crystal, symmetry, case, functional, calculated energy band gap [eV]
YSc2In2N5, Imm2, +1% biaxial strain in the (001) plane, r2SCAN+D3(BJ)+SOC, 1.5